Simulation summary

[PBE+U] BST50 (BaSrTi2O6) (space group Fm-3m, no. 225) (remark: doubtful: the cell and its end members may not have kept one structure): alloy formation enthalpy from the Pm-3m parent compounds SrTiO3 and BaTiO3 = 6.868 meV per atom